Calculated properties

tetragonal P42/nmc phase of HfO2 in which aluminum replaces 12.5% of the cations, filling consecutive cation planes normal to the polar phase's b axis one at a time, and 3.12% of the oxygen atoms are removed for charge balance, no applied stress or strain, modeled with a Hf28Al4O62 cell by HSE (remark: not checked against measurements; the tetragonal cell is distorted, and is tetragonal only on average) → calculated band gap Eg (counting any defect levels) 5.89 eV